Calculated properties

LAK on r²SCAN geometries run on low-density amorphous InGaZnO₄ (5.24 g/cm³), H atom (neighbours In at 1.79 Å (which has 4 O); nearest O at 2.79 and 2.79 Å) at interstitial H (charge -1; as H on metal; nearest metals In at 1.8 Å, In at 2.8 Å, Ga at 3.0 Å, Zn at 3.2 Å and In at 3.3 Å) (remark: such values missed their lab check, which had only other elements; a learned potential made the glass; usually not the lowest form at this charge; includes a lasting rearrangement of the glass) finished: nuclear quadrupole coupling constant C_Q of ²H = 0.048 MHz, quadrupolar asymmetry parameter η_Q = 0.15